DFT results

At the r2SCAN+rVV10 level, orthorhombic ordered Cs$_{0.4}$Na$_{0.6}$Cl (Immm, no. 71) shows a m$_h$* (∥ b) of 5.0 m₀, a hole effective mass along the a axis of 30 m₀ and a m$_h$* (∥ c) of 36 m₀.
At the r²SCAN level, monoclinic CsH$_2$AsO$_3$S (Cm, no. 8) shows a hole effective mass m$_h$* at 2° from [100] of 4.3 m₀, a m$_h$* (∥ b) of 9.6 m₀ and a hole effective mass m$_h$* at 2° from the (001) normal of 28 m₀.
At the r2SCAN+rVV10 level, monoclinic Hg$_2$In$_2$ZrCl$_6$ (C2/m, no. 12) shows a m$_h$* (20° from c) of 0.20 m₀, a hole effective mass at 20° from the a* axis of 0.62 m₀ and a m$_h$* (∥ b) of 2.5 m₀.
At the r2SCAN+rVV10 level, monoclinic K$_2$NaUTe$_4$ (P2/m, no. 10) shows a hole effective mass m$_h$* at 10° from the (001) normal of 2.2 m₀, a m$_h$* (∥ b) of 3.1 m₀ and a hole effective mass m$_h$* at 10° from [100] of 4.1 m₀.
At the r2SCAN+rVV10 level, monoclinic RbCrSnSe$_4$ (Pm, no. 6) shows a m$_h$* (∥ b) of 0.45 m₀ and a hole effective mass along the a axis of 1.3 m₀.
At the r2SCAN+rVV10 level, monoclinic C$_{12}$H$_{15}$N$_3$O$_7$S (P2$_1$, no. 4) shows a m$_h$* (∥ b) of 6.1 m₀.
At the r2SCAN+rVV10 level, monoclinic Sr$_2$LaInSe$_4$ (P2/m, no. 10) shows a hole effective mass m$_h$* at 9° from the (001) normal of 0.27 m₀, a m$_h$* (∥ b) of 0.52 m₀ and a hole effective mass m$_h$* at 9° from [100] of 0.97 m₀.
At the r²SCAN level, rhombohedral Li$_4$Sm$_3$YSe$_8$ (R$\bar{3}$m, no. 166) shows an effective mass of holes in the a–b plane of 1.9 m₀ and a m$_h$* (∥ c) of 0.34 m₀.
According to r2SCAN+rVV10, monoclinic K$_2$SrNpSe$_4$ (P2/m, no. 10) has a m$_h$* (∥ b) of 0.97 m₀, a hole effective mass at 3° from the a* axis of 4.6 m₀ and a m$_h$* (3° from c) of 12 m₀.
According to r2SCAN+rVV10, Rb2BrCl (R-3m) has an effective mass of holes in the a–b plane of 4.0 m₀ and a m$_h$* (∥ c) of 17 m₀.
At the r2SCAN+rVV10 level, Na3PmBi2Te6 (C2/m) shows a hole effective mass m$_h$* at 6° from [100] of 0.32 m₀, a m$_h$* (∥ b) of 0.77 m₀ and a hole effective mass m$_h$* at 6° from the (001) normal of 1.2 m₀.
At the r2SCAN+rVV10 level, monoclinic Na$_8$As$_2$Se (C2/m, no. 12) shows a m$_h$* (∥ b) of 0.34 m₀, a m$_h$* (∥ c) of 3.1 m₀ and a hole effective mass perpendicular to the bc plane of 8.4 m₀.
At the r2SCAN+rVV10 level, ZnIn2SeS3 (P1) shows a hole mass along an axis tilted 6° from [11$\bar{1}$] of 0.30 m₀, a hole effective mass m$_h$* at 25° from the b* axis of 1.3 m₀ and a hole mass along an axis tilted 26° from [1$\bar{1}$0] of 3.0 m₀.
According to r²SCAN, triclinic ordered Ba$_{0.5}$Ca$_{0.5}$O$_2$ (P$\bar{1}$, no. 2) has a hole mass along an axis tilted 5° from [11$\bar{1}$] of 0.94 m₀, a hole mass along an axis tilted 5° from [111] of 1.4 m₀ and a hole mass along an axis tilted 6° from [1$\bar{1}$0] of 18 m₀.
At the r2SCAN+rVV10 level, orthorhombic AlTa$_4$Te$_6$Se$_2$ (Imm2, no. 44) shows a m$_h$* (∥ b) of 1.8 m₀, a m$_h$* (∥ c) of 4.6 m₀ and a hole effective mass along the a axis of 12 m₀.
At the r2SCAN+rVV10 level, tetragonal FrLiZnSe$_2$ (I$\bar{4}$m2, no. 119) shows an effective mass of holes in the a–b plane of 1.0 m₀ and a m$_h$* (∥ c) of 2.5 m₀.
At the r2SCAN+rVV10 level, rhombohedral ordered Rb$_{1.5}$Li$_{1.5}$Sb (R$\bar{3}$m, no. 166) shows an effective mass of holes in the a–b plane of 3.5 m₀ and a m$_h$* (∥ c) of 1.6 m₀.
At the r2SCAN+U level, CsNiAsO4 (R-3) shows an effective mass of holes in the a–b plane of 10 m₀.
At the r2SCAN+rVV10 level, rhombohedral NaAg$_2$InBr$_6$ (R3, no. 146) shows an effective mass of holes in the a–b plane of 2.5 m₀ and a m$_h$* (∥ c) of 1.9 m₀.
According to r2SCAN+U, monoclinic CsCrTiF$_6$ (C2, no. 5) has a hole effective mass m$_h$* at 8° from the (001) normal of 7.1 m₀, a m$_h$* (∥ b) of 7.3 m₀ and a hole effective mass m$_h$* at 8° from [100] of 41 m₀.
According to r2SCAN+rVV10, monoclinic Ba$_3$ErSb$_3$ (C2/c, no. 15) has a hole effective mass m$_h$* at 10° from [100] of 0.12 m₀, a hole effective mass m$_h$* at 10° from the (001) normal of 0.35 m₀ and a m$_h$* (∥ b) of 0.39 m₀.
At the r2SCAN+rVV10 level, Rb3K4O2I3 (Immm) shows a m$_h$* (∥ b) of 0.54 m₀ and a hole effective mass along the a axis of 9.5 m₀.
At the r2SCAN+U+rVV10 level, trigonal PaTiI$_6$ (P$\bar{3}$1m, no. 162) shows a m$_h$* (∥ c) of 3.2 m₀.
According to r²SCAN, LaPuH5 (Cc) has a hole effective mass m$_h$* at 14° from [100] of 3.2 m₀, a m$_h$* (∥ b) of 3.9 m₀ and a hole effective mass m$_h$* at 14° from the (001) normal of 9.6 m₀.